a dielectric-dependent hybrid + spin-orbit coupling predicts that PbHfO3/BaHf0.5Sn0.5O3 on LaInO3(001) has a valence band step from BaHf$_{0.5}$Sn$_{0.5}$O$_3$ to PbHfO$_3$ of 1.215 eV, a computed energy gap of PbHfO$_3$ of 3.333 eV and a computed energy gap of BaHf$_{0.5}$Sn$_{0.5}$O$_3$ of 6.555 eV.